DFT results

Mg3CdO4 (space group Pmn21)
functional: HSE06
phonon thermal conductivity in the direction of highest conductivity at room temperature from HSE06 Boltzmann transport calculations: 25.71 W/(m·K)

monoclinic Rb$_2$Si$_2$O$_5$ (space group #15), temperature: 300
functional: HSE06
phonon thermal conductivity in the direction of highest conductivity at room temperature from HSE06 Boltzmann transport calculations: 0.54 W/(m·K)
isotopically pure mean κ$_L$ at room temperature (HSE06, BTE): 0.49 W/(m·K)
four-phonon scattering rate normalized to the total rate for heat-carrying phonons at room temperature (BTE at the HSE06 level): 26.5 %
phonon MFP at 50% of cumulative κ$_L$ at room temperature from the HSE06 Boltzmann transport equation: 1.7 nm
κ$_L$ along a at room temperature (HSE06, BTE): 0.51 W/(m·K)
lattice thermal conductivity κ$_b$ at room temperature from HSE06 BTE calculations: 0.49 W/(m·K)

zinc-blende AlP (space group F-43m), temperature: 300
functional: HSE06+D3
phonon thermal conductivity in the direction of highest conductivity at room temperature from HSE06 Boltzmann transport calculations: 111.49 W/(m·K)
isotopically pure mean κ$_L$ at room temperature (HSE06, BTE): 111.49 W/(m·K)
four-phonon scattering rate normalized to the total rate for heat-carrying phonons at room temperature (BTE at the HSE06 level): 9.0 %
phonon MFP at 50% of cumulative κ$_L$ at room temperature from the HSE06 Boltzmann transport equation: 385.1 nm
κ$_L$ along a at room temperature (HSE06, BTE): 111.49 W/(m·K)
lattice thermal conductivity κ$_b$ at room temperature from HSE06 BTE calculations: 111.49 W/(m·K)
observed: thermal conductivity 92 W/(m K) (cubic)

MgAl$_2$O$_4$ spinel, temperature: 300
functional: HSE06
phonon thermal conductivity in the direction of highest conductivity at room temperature from HSE06 Boltzmann transport calculations: 36.16 W/(m·K)
isotopically pure mean κ$_L$ at room temperature (HSE06, BTE): 36.59 W/(m·K)
four-phonon scattering rate normalized to the total rate for heat-carrying phonons at room temperature (BTE at the HSE06 level): 2.6 %
phonon MFP at 50% of cumulative κ$_L$ at room temperature from the HSE06 Boltzmann transport equation: 88.3 nm
κ$_L$ along a at room temperature (HSE06, BTE): 36.16 W/(m·K)
lattice thermal conductivity κ$_b$ at room temperature from HSE06 BTE calculations: 36.16 W/(m·K)
observed: thermal conductivity 14.6 W/(m K) (spinel, 300 K)